Simulation summary

YAl3N4 (space group Cm), Sr on Y's site, an ordered alloy | r2SCAN | Sr–N nearest-neighbour bond length for charge +1 2.28 angstrom | Sr displacement from the ideal lattice site, charge state +1 0.41 angstrom | Sr–N nearest-neighbour bond length for charge 0 2.25 angstrom | Sr displacement from the ideal lattice site, charge state 0 0.17 angstrom